We ran DFT (r2SCAN) on the (11-20) surface of Au₃Sb₂ [R-3m] (7.9 Å thick) and found that its WF is 4.78 eV.

We ran HISS on the (010) surface of Sc₃Cu [Pnma] (4.3 Å thick) (remark: doubtful) and found that its WF is 3.13 eV.

We ran HISS on the (11-20) surface of Ba₄Rh₂AuZn [P-6m2] (11.3 Å thick) and found that its WF is 2.55 eV.

We ran HSE03+SOC on the (100) surface of BaPt₂Al₂ [P4/nmm] (6.6 Å thick) and found that its WF is 3.39 eV.

We ran DFT (r2SCAN) on the (100) surface of Zr2PtSi2 [P4/mbm] (12.7 Å film) and found that its WF is 3.55 eV.

We ran HISS on the (11-20) surface of Y₄N₃ [R-3m] (8.6 Å thick) and found that its WF is 2.92 eV.

When the (001) surface of SrRh₂As₂ [P2₁/c] (8.4 Å thick) is calculated with DFT (PBEsol), the WF is 4.04 eV.

When the (110) surface of Cr₃C₂ [Cmcm] (5.3 Å thick) is calculated with hybrid DFT (HSE06), the WF is 4.17 eV.

When the (110) surface of Sc₃Co₂Pd [P4/mmm] (8.9 Å thick) is calculated with hybrid DFT (HSE06) (remark: doubtful), the WF is 3.94 eV.

We ran DFT (r2SCAN) on a (001)-cut slab of SrNi₄P₂ (thickness ≈ 9 Å, indices referred to the ordered cell) and found that its WF is 3.48 eV.

We ran DFT (PBEsol) on the (100) surface of AgSn [I4/m] (5.3 Å film) and found that its WF is 4.48 eV.

When the (110) surface of ZrAg₅ [C2/m] (11.0 Å thick) is calculated with HISS, the WF is 4.07 eV.

When the (100) surface of Au₂Ag [Pnma] (5.8 Å thick) is calculated with HISS (remark: doubtful: the k-mesh, or the interpolation on it, may be too coarse), the WF is 4.57 eV.

When the (11-20) surface of InSbSe₂ [R-3m] (14.6 Å thick) is calculated with r2SCAN+rVV10+SOC, the WF is 4.16 eV.

When the (100) surface of TaAu₅ [C2/m] (17.9 Å thick) is calculated with r2SCAN+SOC, the WF is 4.51 eV.

We ran BLYP on the (110) surface of WRu₂Al [Fm-3m] (4.3 Å thick) and found that its WF is 4.18 eV.

We ran HSE12+SOC on the (110) surface of MgScHfFe [P4mm] (10.8 Å thick) and found that its WF is 3.72 eV.

When the (101) surface of Sc3Ir2Zn [P4/mmm] (9.1 Å film) is calculated with hybrid DFT (HSE06), the WF is 3.49 eV.

We ran hybrid DFT (HSE06) on the (010) surface of Zr₃NbN₃ [Cmcm] (9.0 Å thick) and found that its WF is 2.46 eV.

We ran optB88-vdW on a (100)-cut slab of AuGeTe₄ (roughly 10 angstroms thick, using the ordered phase's crystallographic axes, outermost tellurium atoms replaced by sulfur) and found that its WF is 5.99 eV.

When a two-dimensional (2D) nanosheet of NbMoSe₄ [C2/m] (thickness of 3 layers) is calculated with rVV10, the WF is 5.64 eV.

When the (110) surface of MgZr₃Ti₂ [P4/mmm] (4.3 Å thick) is calculated with hybrid DFT (HSE06), the WF is 3.67 eV.

When the (111) surface of Co₆BSn₂ [Fm-3m] (17.2 Å thick) is calculated with DFT (PBEsol), the WF is 4.87 eV.

We ran DFT (r2SCAN) on a (110) film of La5AgZn4 (about 8 Å thick, with Cu for the outermost Ag) and found that its WF is 3.09 eV.